Computed values

1. La2PdAu3Zn4 (P-4m2): DFT (r2SCAN) per-atom electron population of the occupied La(5d) states 2.3, La 5d-band center vs. E_F (occupied states) -2.44 eV, per-atom electron population of the occupied La(4f) states 0.2, La 4f-band center vs. E_F (occupied states) -1.86 eV, per-atom electron population of the occupied Pd(4d) states 9.5, Pd 4d-band center vs. E_F (occupied states) -3.01 eV
2. palladium gallium fluoride (PdGaF5) (Immm, no. 71): DFT (r2SCAN) per-atom electron population of the occupied F(2p) states 5.6, mean energy of the filled fluorine 2p states measured from the valence band edge -3.70 eV
3. Ag3SiSe4 (Pmn21, no. 31): r2SCAN+rVV10 per-atom electron population of the occupied Ag(4d) states 9.8, Ag 4d-band center vs. E_F (occupied states) -3.66 eV, per-atom electron population of the occupied Si(3p) states 2.3, per-atom electron population of the occupied Se(4p) states 4.6, Se 4p-band center vs. E_F (occupied states) -2.83 eV
4. La2Ni4Ge3P (P4mm): DFT (r2SCAN) per-atom electron population of the occupied Ge(4s) states 1.4, Ge 4s-band center vs. E_F (occupied states) -9.02 eV, per-atom electron population of the occupied Ge(4p) states 3.0, Ge 4p-band center vs. E_F (occupied states) -3.25 eV, per-atom electron population of the occupied P(3p) states 3.7, P 3p-band center vs. E_F (occupied states) -4.26 eV
5. ruthenium tantalum sulfide (RuTa3S6) (P6322, no. 182): DFT (r2SCAN) per-atom electron population of the occupied Ru(4d) states 7.1, Ru 4d-band center vs. E_F (occupied states) -2.92 eV, per-atom electron population of the occupied Ta(5d) states 4.0, per-atom electron population of the occupied S(3p) states 4.4, S 3p-band center vs. E_F (occupied states) -4.80 eV
6. lanthanum nickel antimonide (LaNiSb) (F-43m, no. 216): DFT (r2SCAN) per-atom electron population of the occupied Sb(5s) states 1.5, mean energy of the filled antimony 5s states measured from the valence band edge -9.11 eV, per-atom electron population of the occupied Sb(5p) states 3.7, mean energy of the filled antimony 5p states measured from the valence band edge -2.51 eV
7. lead tantalum selenide (PbTaSe2) (P-6m2, no. 187): DFT (r2SCAN) per-atom electron population of the occupied Pb(6s) states 1.9, Pb 6s-band center vs. E_F (occupied states) -8.44 eV, per-atom electron population of the occupied Pb(6p) states 1.8, per-atom electron population of the occupied Ta(5d) states 4.0, Ta 5d-band center vs. E_F (occupied states) -2.83 eV, per-atom electron population of the occupied Se(4p) states 4.4
8. Y(NH3)(BH4)3 (Cmc21, no. 36): r2SCAN+rVV10 per-atom electron population of the occupied B(2p) states 2.7, mean energy of the filled boron 2p states measured from the valence band edge -1.23 eV
9. WMo4Si3 (I4/mcm): DFT (r2SCAN) per-atom electron population of the occupied W(5d) states 5.1, W 5d-band center vs. E_F (occupied states) -3.51 eV, per-atom electron population of the occupied Mo(4d) states 5.4, Mo 4d-band center vs. E_F (occupied states) -3.07 eV, per-atom electron population of the occupied Si(3p) states 2.7, Si 3p-band center vs. E_F (occupied states) -4.59 eV
10. InSn2Bi intermetallic (Fm-3m, no. 225): r2SCAN+rVV10 per-atom electron population of the occupied Sn(5p) states 2.3, Sn 5p-band center vs. E_F (occupied states) -3.02 eV, per-atom electron population of the occupied Bi(6s) states 1.9, Bi 6s-band center vs. E_F (occupied states) -10.78 eV, per-atom electron population of the occupied Bi(6p) states 2.9, Bi 6p-band center vs. E_F (occupied states) -3.21 eV
11. ordered YMg0.2Zn0.8 (P4/mmm, no. 123): DFT (r2SCAN) per-atom electron population of the occupied Y(4d) states 2.5, Y 4d-band center vs. E_F (occupied states) -1.60 eV, per-atom electron population of the occupied Zn(3d) states 9.9, Zn 3d-band center vs. E_F (occupied states) -7.19 eV
12. NiTiO3 (P1): r2SCAN+U per-atom electron population of the occupied Ni(3d) states 8.2, mean energy of the filled nickel 3d states measured from the valence band edge -3.11 eV, per-atom electron population of the occupied Ti(3d) states 1.9, mean energy of the filled titanium 3d states measured from the valence band edge -4.10 eV, per-atom electron population of the occupied O(2p) states 5.0, mean energy of the filled oxygen 2p states measured from the valence band edge -3.52 eV